Q: What does ωB97M-V//ωB97X-D3(BJ) give for the gas-phase ligand exchange Ti(N(CH3)2)3Cp + AlCl3 → Ti(N(CH3)2)3Cl + AlCpCl2 (remark: not checked against measurements; a lower saddle may exist; a far lower saddle may exist)?
A: The singlet TS enthalpy relative to isolated reactants (T = 298 K) is 4.3 kJ/mol.

Task: estimate the r2SCAN+rVV10 result for a shorted capacitor of monoclinic (P21/c) HfO2 (001) between Ru(0001) electrodes (8 cation planes thick, clamped to the polar phase's lattice, twofold axis a along the polar phase's long axis, hcp Ru strained to fit the film, abrupt single-domain model, planes counted from an interface, mean of both sides) (remark: not checked against measurements; the electrode is strained by up to 6.4%).
Answer: average atoms-in-molecules (AIM) charge per cation in cation layer 1 2.48 e, average atoms-in-molecules (AIM) charge per cation in cation layer 2 2.64 e, average atoms-in-molecules (AIM) charge per cation in cation layer 3 2.64 e and average atoms-in-molecules (AIM) charge per cation in cation layer 4 2.64 e

Task: estimate the PBEsol on HSE06 geometries result for the Sc–Sc complex (Sc_Hf–Sc_Hf) in monoclinic HfO2 (charge -1, spin 1/2, about C1 symmetry, nucleus: Sc with 7 O at 2.06 to 2.26 Å, part of the defect, 2.14 Å from the atom with the most spin) (remark: this charge is never the stable one).
Answer: spin-up minus spin-down electron count in the atom's Voronoi cell -0.011 electrons

Task: estimate the rev-vdW-DF2 result for the band of the C-H stretch of CH3 bonded to Si (one mode per cell) at the reacting site after the step O-H* + HfCl4 → O-HfCl3* + HCl on α-cristobalite SiO2(101) with 2.4 trimethylsilyl-capped oxygen atoms and 2.4 OH groups per nm² (1.6 nm² cell) (remark: not checked against measurements; one of several forms of this termination; the product may have lower forms).
Answer: IR band intensity per simulation cell (electric field along the surface normal) 0.8 km/mol

Task: estimate the RPBE ΔSCF on r2SCAN+rVV10 geometries result for a surface Ti atom (bonded to 5 N, and to Ga of the adsorbate; 0.1 Å below the adsorbate-free surface's top heavy atom) beside intact adsorbed GaCl3 on pristine TiN(100) (coverage 0.86 per nm²) (remark: its lab check passed, but had no case like this; partly dissociated, with a bond stretched by over 18%; at best metastable, as a reacted form is lower).
Answer: Ti 2p3/2 BE shift from the substrate signal 0.10 eV

Q: What does r2SCAN+rVV10 give for the initially bare (100) surface of NbN after replacing 10.3 N per nm² with 3 F each (0.78 nm² cell) (remark: a rebuilt layer, which a real surface needn't reach; from a provisional projection; the slab may be too thin)?
A: The initial mean ICOHP of intact Nb–N backbonds, surface Nb later bonded to 1 added F is -3.44 eV and the mean ICOHP per intact Nb–N back bond in the modified surface, surface Nb carrying 1 added F is -3.68 eV.

Task: estimate the DD-r2SCAN result for Cd on Ga's site next to a vacancy of Ga in zinc-blende GaP in F-43m (in its lowest form at each charge) (remark: the pair may not be bound; not checked against measurements).
Answer: triple acceptor level (3-/2-) above Ev 1.27 eV, pressure dependence of the (-2/-3) level above EV, d(ET − EV)/dP 47 meV/GPa and pressure dependence of the (-2/-3) level depth below EC, d(EC − ET)/dP -65 meV/GPa

Q: What does HSE06 on r2SCAN geometries give for a Zn atom (bonded to 4 O; 3.18 Å from the defect) at an O vacancy holding one H (charge -1; as H on metal; the missing O was bonded to 1 Ga and 3 Zn; nearest metals Ga at 1.8 Å, Zn at 2.1 Å, Zn at 2.2 Å, Zn at 2.8 Å and Zn at 3.2 Å) in amorphous oxide of Ga and Zn in the atomic ratio 1:2 (remark: such values missed their lab check; a learned potential made the glass; metals trap two of the electrons, and in HSE06 such forms are almost never as stable as charge +1)?
A: The C_Q(⁶⁷Zn) is -19.9 MHz.

Q: What does RPBE//rev-vdW-DF2 give for ScCp2Cl adsorbed on Al/Sc-terminated Al3Sc(111) precovered with 5.4 C2H5 per nm² (2.03 nm² cell) (remark: the same calculation in rev-vdW-DF2 missed its lab check on clean surfaces; it binds differently on the clean surface)?
A: The change in adsorption energy relative to the clean surface (positive = weaker binding) is 0.64 eV.

Q: What does LDA give for wurtzite ZnO:In with 8.33% cation-site substitution and 4.17% of cation sites vacant for charge compensation (stress-free, one quasi-random Zn42In4O48 cell) (remark: the same calculation in r2SCAN+rVV10 missed its lab check)?
A: The εxx^∞ (x ⊥ c) is 5.22 and the high-frequency dielectric constant parallel to the c axis is 5.20.

Q: What does r2SCAN+rVV10 give for monoclinic (P21/c) HfO2 with Y on 6.25% of the cation sites and Mo on 3.12% of the cation sites (stress-free, one quasi-random Hf29Y2MoO64 cell) (remark: not checked against measurements)?
A: The ε∞ (mean) is 4.69.

Task: estimate the PBEsol on r2SCAN+rVV10 geometries result for TiO2:V (anatase, 4 V in place of Ti plus 1 vacant Ti site per 16 f.u.) (lowest arrangement found, stress-free, space group C2, the ideal anatase cell's axes a ≤ b) (remark: not checked against measurements).
Answer: average BEC of O along a -2.99 e, ⟨Z*bb⟩ of O -2.99 e and avg. O Born effective charge (BEC, cc component) -2.64 e